First-principles data

When a neutral Ti-site vacancy (VTi) in TiSi4TaC6 (P3m1, No. 156) (48-atom cell) is calculated with r2SCAN, the mean outward shift of the defect site's first shell of neighbours is 0.081 Å and the largest shift of a host atom is 0.152 Å. When a neutral Ni-site vacancy (VNi) (site 1 of 3) in lanthanum iridium nickel antimonide (La2IrNi4Sb3) (P-4m2, No. 115) (30-atom cell) is calculated with r2SCAN, the mean outward shift of the defect site's first shell of neighbours is -0.048 Å and the largest shift of a host atom is 0.093 Å. When a neutral In-site vacancy (VIn) (site 1 of 2) in Ag-In-Sn compound Ag15In4Sn (P4/mmm, No. 123) (40-atom cell) is calculated with r2SCAN, the mean outward shift of the defect site's first shell of neighbours is -0.058 Å and the largest shift of a host atom is 0.103 Å. We ran r2SCAN on a neutral O-site vacancy (v_O) (next to 2 Ti and 1 V) in titanium vanadium oxide (Ti4VO8) (C2/m, No. 12) (26-atom cell) and found that its mean outward shift of the defect site's first shell of neighbours is 0.051 Å and its largest shift of a host atom is 0.163 Å. When a neutral Zn-site vacancy (VZn) in magnesium cadmium zinc oxide (Mg2CdZnO4) (P-4m2, No. 115) (32-atom cell) is calculated with HSE06, the mean outward shift of the defect site's first shell of neighbours is 0.353 Å and the largest shift of a host atom is 0.356 Å. When a neutral Cu antisite on the Au site (CuAu) in Gd-Au-Cu compound GdAuCu4 (F-43m, No. 216) (24-atom cell) is calculated with PBEsol, the mean outward shift of the defect site's first shell of neighbours is -0.018 Å and the largest shift of a host atom is 0.020 Å. When a neutral In antisite on the Y site (InY) in Y-Pd-In compound Y3PdIn5 (P31m, No. 157) (27-atom cell) is calculated with r2SCAN, the mean outward shift of the defect site's first shell of neighbours is 0.017 Å and the largest shift of a host atom is 0.094 Å. When a neutral Al vacancy in Mg2CoAl3 (P63/mmc) (36-atom cell) is calculated with r2SCAN, the mean outward shift of the defect site's first shell of neighbours is -0.005 Å and the largest shift of a host atom is 0.233 Å.